Si_3≡C• defect near the interface of SiO$_{2}$ on the polar faces of 4H-SiC, 0.8 Å into the 4H-SiC from interface 2, the C face, (000-1), of 4H-SiC against SiO2, total charge 0, reaction: C• + NH3 → C-NH2 + H / HSE06 + transition-state theory with a kT/h prefactor (remark: one path at one site in one model; not checked against measurements) / log10 of the forward rate constant (s⁻¹) from the ZPE-corrected barrier at 125 °C -27.0 / log10 of the forward rate constant (s⁻¹) from the ZPE-corrected barrier at 400 °C -10.5 / log10(k$_{rev}$/s⁻¹) with zero-point energy correction at 125 °C -1.3 / log10(k$_{rev}$/s⁻¹) with zero-point energy correction at 400 °C 4.7